1. gaseous ZnEt(OiPr), name: ethyl(isopropoxo)zinc: ωB97M-V//ωB97X-D3(BJ) O 2p weight in the hole orbital created by vertical ionization 75 %, C 2p weight in the hole orbital created by vertical ionization 16 %, √⟨r²⟩ of the orbital emptied upon vertical ionization 1.4 Å
2. gaseous ZnEt(OtBu), name: (tert-butoxo)(ethyl)zinc: ωB97M-V//ωB97X-D3(BJ) O 2p weight in the hole orbital created by vertical ionization 73 %, C 2p weight in the hole orbital created by vertical ionization 17 %, √⟨r²⟩ of the orbital emptied upon vertical ionization 1.4 Å
3. gaseous ScOCl, name: chlorooxoscandium: ωB97M-V//ωB97X-D3(BJ) O 2p weight in the hole orbital created by vertical ionization 68 %, Cl 3p weight in the hole orbital created by vertical ionization 19 %, Sc 3d weight in the hole orbital created by vertical ionization 4 %, contribution from outside the free atoms' occupied shells to the orbital emptied by vertical ionisation 5 %, √⟨r²⟩ of the orbital emptied upon vertical ionization 1.7 Å
4. gaseous SiH2(OEt)2, name: diethoxysilane: ωB97M-V//ωB97X-D3(BJ) O 2p weight in the hole orbital created by vertical ionization 70 %, H 1s weight in the hole orbital created by vertical ionization 16 %, C 2p weight in the hole orbital created by vertical ionization 12 %, √⟨r²⟩ of the orbital emptied upon vertical ionization 2.0 Å